Within DFT-HSE06, the tin tungsten molybdenum selenide SnWMoSe6 (space group Cm) is found to have a theoretical E_gap of 0.46 eV.

Within DFT-HSE06, SiC (space group P42/mnm) is found to have a theoretical E_gap of 2.97 eV. Experiment gives SiC (phase not stated) a band gap of 3.0 eV (indirect).